Simulation summary

Crystal  Space group  Case  Functional  Mean binding energy of H in the voids [eV]  Swelling on filling with H [%]  H atoms taken up per formula unit
wurtzite GaAs  P63mc  element: H  r²SCAN  -0.41  114.8  3